DFT results

r²SCAN gives ilmenite NaSbO3 a formation enthalpy of -1.79 eV per atom.
r²SCAN predicts that ZnF3 (space group R-3c, rhombohedral) has a formation enthalpy of -1.85 eV per atom.
r²SCAN predicts that NaCuTe (space group P4/nmm, tetragonal) has a formation enthalpy of -0.58 eV per atom.
r²SCAN predicts that Na4Mg3H10 (space group I4/mmm, tetragonal) has a formation enthalpy of -0.28 eV per atom.
r²SCAN gives LiBaPO4 (space group P31c, trigonal) a formation enthalpy of -2.93 eV per atom.
r²SCAN gives YbCu4Ag (space group F-43m) a formation enthalpy of -0.18 eV per atom.
r²SCAN gives MgNb2S4 (space group Pnnm, orthorhombic) a formation enthalpy of -1.45 eV per atom.
r²SCAN predicts that Li6Si2O7 (space group P-421m) has a formation enthalpy of -2.61 eV per atom.
r2SCAN+rVV10 predicts that ordered Rb0.5Li0.5Cl (space group Cmcm, orthorhombic) has a formation enthalpy of -2.21 eV per atom.
r²SCAN predicts that Mn3As2 (space group C2/m, monoclinic) has a formation enthalpy of -0.40 eV per atom.
r2SCAN+rVV10 gives W3Se4S2 (space group P-6m2, hexagonal) a formation enthalpy of -0.69 eV per atom.
r²SCAN predicts that SrCuF5 (space group C2/c, monoclinic) has a formation enthalpy of -2.75 eV per atom.
r²SCAN gives LiCoAs (space group P4/nmm) a formation enthalpy of -0.47 eV per atom.
r²SCAN predicts that RbScS2 (space group R-3m, rhombohedral) has a formation enthalpy of -1.99 eV per atom.
r²SCAN predicts that Pb3Zn3WO6(PO4)2 (space group P321) has a formation enthalpy of -2.02 eV per atom.
r2SCAN+rVV10 predicts that In2S5 (space group Cc, monoclinic) has a formation enthalpy of -0.48 eV per atom.
r²SCAN predicts that Ca3SiO4Br2 (space group P-1, triclinic) has a formation enthalpy of -3.02 eV per atom.
r²SCAN gives In4P6N12S (space group Cm, monoclinic) a formation enthalpy of -0.43 eV per atom.
r²SCAN predicts that ErAgS2 (space group I41md, tetragonal) has a formation enthalpy of -1.55 eV per atom.
r²SCAN predicts that ZrCu2P2 (space group P-3m1, trigonal) has a formation enthalpy of -0.78 eV per atom.
r²SCAN gives Sr(OH)Cl (space group P63mc, hexagonal) a formation enthalpy of -2.35 eV per atom.
r2SCAN+rVV10 gives CsLuS2 (space group R-3m, rhombohedral) a formation enthalpy of -2.12 eV per atom.
r2SCAN+U+rVV10 predicts that Tl3FeCl5 (space group I422, tetragonal) has a formation enthalpy of -1.17 eV per atom.
r²SCAN predicts that Na2UO4 (space group Pbam, orthorhombic) has a formation enthalpy of -2.82 eV per atom. Measurements on Na2UO4 (Pbam) find a formation enthalpy of -452.5 kcal/mol (α, 298 K).
r2SCAN+rVV10 gives C4H8BNaO4 (space group C2/c, monoclinic) a formation enthalpy of -0.80 eV per atom.
r2SCAN+U gives ilmenite-type ZnMnO3 a formation enthalpy of -1.82 eV per atom.
r²SCAN gives MnRh3Ga2 (space group P-3m1, trigonal) a formation enthalpy of -0.73 eV per atom.
r2SCAN+rVV10 gives Bi3SeI7 (space group P3m1) a formation enthalpy of -0.50 eV per atom.
r²SCAN gives Lu5Y3O12 (space group I212121, orthorhombic) a formation enthalpy of -3.86 eV per atom.
r²SCAN predicts that pyrochlore Sm2Tc2O7 has a formation enthalpy of -2.71 eV per atom.
r²SCAN gives Ac3Au2 (space group Pnma) a formation enthalpy of -0.68 eV per atom.
r²SCAN predicts that IrAsTe (space group P213, cubic) has a formation enthalpy of -0.50 eV per atom.